LiMn2O3 (C2/c), +3% biaxial strain in the (100) plane; PW91 (remark: not the ground state); magnetic moment: 1.45 Bohr magnetons per atom
orthorhombic Mn<sub>2</sub>Co<sub>3</sub>Ni<sub>3</sub> (Pmm2, #25), strained +6.75% in shear between [100] and [001]; r2SCAN meta-GGA; magnetic moment: 1.71 Bohr magnetons per atom
cubic Fe<sub>2</sub>Co<sub>21</sub>B<sub>6</sub> (Fm-3m, #225); DFT (PBE); magnetic moment: 1.01 Bohr magnetons per atom
hexagonal MnSe (P6<sub>3</sub>/mmc, #194); DFT (PBE) (remark: not the ground state); magnetic moment: 1.95 Bohr magnetons per atom
monoclinic HgMnTe<sub>2</sub> (Cm, #8); PBE+U; magnetic moment: 0.00 Bohr magnetons per atom
rhombohedral NbV<sub>2</sub>MoO<sub>6</sub> (R3, #146); SCAN (remark: doubtful); magnetic moment: 0.30 Bohr magnetons per atom
monoclinic CrNiAs<sub>2</sub>Se<sub>6</sub> (C2, #5), 8 GPa; DFT-LDA; magnetic moment: 0.19 Bohr magnetons per atom
MnCo7 (P4/mmm), +2.4% biaxial strain in the (001) plane, other dimensions held; DFT (PBE); magnetic moment: 1.68 Bohr magnetons per atom
TaRuO4 (Cmmm); LAK; magnetic moment: 0.17 Bohr magnetons per atom
hexagonal Y<sub>3</sub>NiAlS<sub>7</sub> (P6<sub>3</sub>, #173), ↑↓↑↓ spin stacking of (0001) planes; HSE06 hybrid DFT; magnetic moment: 0.00 Bohr magnetons per atom
cubic MnN<sub>2</sub>O<sub>6</sub> (Pa-3, #205); DFT (PBEsol); magnetic moment: 0.56 Bohr magnetons per atom
MoReS4 (P-6m2); rev-vdW-DF2; magnetic moment: 0.06 Bohr magnetons per atom
Fe7Co4Ni3 (Pm); DFT (PBEsol); magnetic moment: 1.82 Bohr magnetons per atom
Fe2OSeI2 (P4mm); r2SCAN meta-GGA; magnetic moment: 0.88 Bohr magnetons per atom
orthorhombic Sc<sub>3</sub>Ni<sub>4</sub>Si<sub>4</sub> (Immm, #71); DFT (PBE); magnetic moment: 0.00 Bohr magnetons per atom
cubic CuZr (Pm-3m, #221); r2SCAN meta-GGA (remark: doubtful); magnetic moment: 0.00 Bohr magnetons per atom
trigonal La<sub>3</sub>Ti<sub>2</sub>AlO<sub>9</sub> (P-3m1, #164), strained +4.5% in shear between [0001] and [11-20]; DFT (PBE); magnetic moment: 0.05 Bohr magnetons per atom
SrNdZnTaO6 (F-43m); LAK (remark: not the ground state); magnetic moment: 0.32 Bohr magnetons per atom
cubic Fe<sub>3</sub>Ni (Pm-3m, #221), lattice parameters set to Fe<sub>3</sub>Pd values; WC; magnetic moment: 2.18 Bohr magnetons per atom
rhombohedral ScRuFe<sub>2</sub>O<sub>6</sub> (R3, #146); DFT (PBE) (remark: doubtful); magnetic moment: 0.10 Bohr magnetons per atom
RuCoPtNi (Pmmm), on the lattice of FeCoPtNi; rev-vdW-DF2; magnetic moment: 0.45 Bohr magnetons per atom
hexagonal Mn<sub>3</sub>Al<sub>9</sub>P (P6<sub>3</sub>/mmc, #194); DFT (PBE); magnetic moment: 0.12 Bohr magnetons per atom
hexagonal Co<sub>4</sub>Ga<sub>2</sub>O<sub>7</sub> (P6<sub>3</sub>/mmc, #194); PBE+U; magnetic moment: 0.00 Bohr magnetons per atom
triclinic CsMnW<sub>2</sub>O<sub>8</sub> (P-1, #2); PBE+U; magnetic moment: 0.00 Bohr magnetons per atom